Simulation summary

- CaCoSi [Pnma]: r2SCAN density 4.21 g/cm^3, energy relative to competing phases 156 meV per atom, cohesion energy 4.16 eV atom⁻¹, DOS at E_F 0.62 per eV per atom
- As₂GaLiZn [P4̄m2]: r2SCAN+rVV10 density 5.06 g/cm^3, energy relative to competing phases 75 meV per atom, cohesion energy 2.96 eV atom⁻¹
- K₂LaNO₁₁Th₅ [P3̄m1], (011̄1) slab: HSE06, as a correction to r2SCAN (remark: a learned potential puts a cut that couldn't be used 0.15 J/m² lower) ionization energy of the lowest-energy surface (HSE06) 4.62 eV, depth of the HSE06 conduction band minimum below the vacuum level 0.61 eV
- KNa10Al11O22 [Cm]: r2SCAN E_form -2.78 eV atom⁻¹